DFT results

Co [P63/mmc], (0001) cleavage through a layer of interstitial O, 4.78 O per nm² or 1 per 4 primitive cells of the plane, neutral cell, cut between atomic planes 1.98 Å apart by PBEsol (remark: not checked against measurements) → change in relaxed cleavage energy per oxygen atom (energy of segregation from the crystal to the cleaved surface, negative means embrittlement) -2.81 eV, relative change in relaxed work of separation with respect to the pure crystal -42.4 %, relaxed work of separation W_sep (both surfaces combined) 2.92 J/m²